Hf₂N₂O in P1, no. 1 | r²SCAN | formation energy: -2.5 eV atom⁻¹
Ag₃Ge₂Ir₅Sn₆Ta₂Zr₆ in I4̄3m, no. 217 | HSEsol | formation energy: -0.7 eV atom⁻¹
C₈GeSi₇ in C2, no. 5 | r²SCAN | formation energy: -0.2 eV atom⁻¹
InMg₃N₃ in P2/m, no. 10 | r²SCAN | formation energy: -0.6 eV atom⁻¹
Bi₂S₄Sn in R3̄m, no. 166 | r2SCAN+rVV10 | formation energy: -0.4 eV atom⁻¹
O₆TiV₂Zr in R3, no. 146 | r2SCAN+U | formation energy: -3.0 eV atom⁻¹
Au₂Cl₆ScTl in C2/m, no. 12 | HSEsol | formation energy: -1.2 eV atom⁻¹
Ca₂HgSb₂ in Cmc2₁, no. 36 | r2SCAN+rVV10 | formation energy: -0.9 eV atom⁻¹